Computed values

With r2SCAN meta-GGA, we obtain for Zr6Co16Ge7 (Fm-3m) a V/N of 13.4 Å³/atom. Calculations on Al6PdSc2 (P-3m1) with r2SCAN meta-GGA yield a V/N of 17.6 Å³/atom.